DFT results

MgI2 (space group P3m1), point defect Te_I (site 3 of 6), site fraction 1/24 by LDA (remark: doubtful: the moment doesn't fit the electron count, so bands are partly filled on this k-mesh) → total magnetic moment per cell 0.801 μ_B, largest single-site spin moment (m_max) 0.275 μ_B